According to rVV10, Bi substituting for Nb (next to 3 S and 3 Se) in Nb2Sn2S7Se [P3m1] (1 in 6) has a substitutional energy of 2.47 eV.
According to TM, Al-site Sn ($\mathrm{Sn_{Al}}$) in cubic WAl$_{12}$ [Im$\bar{3}$] (substituted fraction x = 1/24) (remark: doubtful: it includes the strain energy of another functional's geometry) has a substitutional energy of 0.29 eV.
At the TM level, Ir-site Co ($\mathrm{Co_{Ir}}$) in tetragonal Mg$_{4}$IrZn [I4/mcm] (substituted fraction x = 1/8) (remark: doubtful: it includes the strain energy of another functional's geometry) shows a substitutional energy of 1.36 eV.
At the r²SCAN level, Ti-site In ($\mathrm{In_{Ti}}$) in monoclinic ZrTiSeTe$_{3}$ [Pm] (substituted fraction x = 1/4) (remark: doubtful: it includes the strain energy of another functional's geometry) shows a substitutional energy of 2.18 eV.
At the SevenNet-l3i5+D3(BJ) (machine-learned potential) level, O-site F ($\mathrm{F_{O}}$) (4-fold site) in hexagonal RbScSe$_{2}$O$_{6}$ [P6$_{3}$mc] (substituted fraction x = 1/24) shows a substitutional energy of -0.78 eV.
According to HSE, Ag-site Mg ($\mathrm{Mg_{Ag}}$) (site 1 of 2) in tetragonal Ag$_{3}$BiSe$_{4}$ [I$\bar{4}$2m] (substituted fraction x = 1/12) has a substitutional energy of -2.33 eV.
According to GGA-PBEsol, O-site H ($\mathrm{H_{O}}$) in pyrite-type tin dioxide (substituted fraction x = 1/16) has a substitutional energy of 4.01 eV.
According to r2SCAN+D4, Ba-site Cs ($\mathrm{Cs_{Ba}}$) (next to 4 Cl and 2 Si) in monoclinic Ba$_{4}$SiCl$_{4}$ [C2/m] (substituted fraction x = 1/12) (remark: doubtful) has a substitutional energy of 1.22 eV.